Computed values

## trigonal ordered InP0.375As0.625 (P3m1), neutral As-site vacancy (site 2 of 5), pure-element reservoirs, 48-atom supercell
HSE06 hybrid DFT results
remark: doubtful: it includes the strain energy of another functional's geometry
ΔEf: 3.01 eV